Calculated properties

Calculations on Na4HgPu3S8 (space group R-3m, rhombohedral) with r2SCAN yield a magnetisation μ0M of 0.44 T and a spin polarization P at the Fermi energy of 100 %.
Calculations on CaLaGe (space group P-62m, hexagonal) with r2SCAN yield a magnetisation μ0M of 0.13 T and a spin polarization P at the Fermi energy of 93 %.
Calculations on TiNi4Pt (space group F-43m) with r2SCAN yield a magnetisation μ0M of 0.21 T and a spin polarization P at the Fermi energy of -42 %.
Calculations on Pd14CuIn (space group Amm2) with r2SCAN yield a magnetisation μ0M of 0.17 T and a spin polarization P at the Fermi energy of -59 %.